Computed values

GGA-PBEsol gives the band of the bend of OH bonded to Hf and Si (mixed with the Si-O stretch of OH bonded to Si; bend of OH bonded to Si; the higher in wavenumber of 2 such; 2 modes per cell) at the reacting site before the step Hf-O-H* + ZnEt2 → Hf-O-ZnEt* + C2H6 (earlier: HfCl4 binds at O-H and loses Cl as HCl, then H2O replaces the grafted group's Cl with OH, releasing HCl (three times)) on alpha-cristobalite SiO2 (101) surface carrying 4.9 × 10¹⁴ single silanols/cm² (1.6 nm² surface cell) (remark: such values missed their lab check in r2SCAN+rVV10) an intensity-weighted centroid of the harmonic frequencies of 973 1/cm.
GGA-PBEsol predicts that the band of the O-H stretch of OH bonded to In and Zr (mixed with the O-H stretch of OH bonded to Ga; one mode per cell) at the reacting site after the step O-ZrCl3* + H2O → O-ZrCl2(OH)* + HCl (earlier: ZrCl4 binds at O-H and loses Cl as HCl) on amorphous InGaZnO4 with a surface OH density of 6.9 nm⁻² (1.2 nm² surface cell) (remark: such values missed their lab check in r2SCAN+rVV10; one small patch, and a learned potential made the glass; other bonds also changed, which the equation doesn't show; the product may have lower forms) has a harmonic vibrational frequency of 3709 1/cm.